Calculated properties

Task: estimate the DFT-PBEsol result for AgHf4N2S (No. 187).
Answer: second-order elastic constant C33 294.6 GPa, second-order elastic constant C44 87.17 GPa, Poisson's ratio (Voigt–Reuss–Hill average) 0.294, polycrystalline longitudinal sound velocity 4.889 km s⁻¹, transverse acoustic velocity v_T in polycrystalline form 2.643 km s⁻¹ and Debye temperature Θ_D from the average sound velocity 357.4 K